{"compound": "atomic O adsorbed on clean Pt(111)", "system": "coverage of 0.94 nm⁻²", "method": "vdW-DF2", "shortest O(adsorbate)-Pt(surface) bond length [Å]": 2.08}